Simulation summary

* amorphous indium-zinc oxide (2:1 In:Zn), In atom (bonded to 5 O; to 4 O without the defect; 3.18 Å from the defect) at an O vacancy (charge +2; the missing O was bonded to 3 In; nearest metals In at 2.4 Å, In at 2.5 Å, Zn at 2.8 Å, In at 3.2 Å and In at 3.4 Å): HSE06 on r2SCAN geometries (remark: such values missed their lab check, which had only other elements; a learned potential made the glass) quadrupole coupling C_Q of ¹¹⁵In 307 MHz
* amorphous In-Ga oxide (In:Ga = 2:1), In atom (bonded to 5 O at 2.02 to 2.22 Å), defect-free, quenched sample 7: HSE06 on r2SCAN geometries (remark: such values missed their lab check, which had only other elements; a learned potential made the glass) quadrupole coupling C_Q of ¹¹⁵In 337 MHz
* amorphous In-Zn oxide (In:Zn = 5:1), In atom (bonded to 6 O; 2.83 Å from the defect) at two interstitial H from a split H2 (charge 0; as one H on metal and a hydroxyl; the metals nearest to either H are In at 1.8 Å, Zn at 2.3 Å, In at 2.6 Å, In at 2.8 Å and In at 3.2 Å): HSE06 on r2SCAN geometries (remark: such values missed their lab check, which had only other elements; a learned potential made the glass; the sign means little, as η is near 1) quadrupole coupling C_Q of ¹¹⁵In 247 MHz